La3CuSnSe7 [P63]; DFT-HSE06; calculated smallest direct band-gap energy E_g,dir: 2.23 eV; calculated electronic band gap E_g with SOC included: 2.06 eV; calculated min. direct gap (incl. SOC): 2.13 eV
copper(II) tantalate [Imm2]; DFT-r2SCAN; b-axis electron effective mass: 7.3 m₀; electron effective mass along a: 11 m₀; electron effective mass along the c axis: 31 m₀
La2RuCu2 [C2/m]; DFT-r2SCAN; ε_2 at 0.5 eV excluding the intraband (Drude) term: 57; ε_2 at 0.75 eV excluding the intraband (Drude) term: 40; ε_2 at 1 eV excluding the intraband (Drude) term: 32; ε_2 at 1.25 eV excluding the intraband (Drude) term: 28; ε_2 at 1.5 eV excluding the intraband (Drude) term: 30; ε_2 at 2 eV excluding the intraband (Drude) term: 23
Y3Ni3Al8 [C2/m]; DFT-r2SCAN; absorption cross section per unit volume of a small sphere in water from 400 to 700 nm: 14 μm²/μm³; absorption cross section per unit volume of a small sphere in water from 700 to 1350 nm: 4.8 μm²/μm³